Simulation summary

r²SCAN+rVV10 predicts that the ligand transfer Cl* + CH3COOH → CH3COO* + HCl, which hands CH3COO to a top Ni atom (originally bonded to 5 Cl) on NiCl₂(101̄4) (1.44 nm² cell) has a O-Ni distance at the transition state (a bond that the reaction forms) of 1.98 Å, a H-Cl distance at the transition state (a bond that the reaction forms) of 1.30 Å, a H-O distance at the transition state (a bond that the reaction breaks) of 2.11 Å, a Cl-Ni distance at the transition state (a bond that the reaction breaks) of 2.59 Å and a lower bound on the transition state's imaginary frequency of 137 cm-1.